We ran M06-SX on Cs2Rb2RhO4 (space group Cm) (remark: doubtful: it includes the strain energy of another functional's geometry) and found that its excess enthalpy over a mechanical mixture of C2/m Cs4RhO4 and C2/m Rb4RhO4 is 11.08 meV/atom.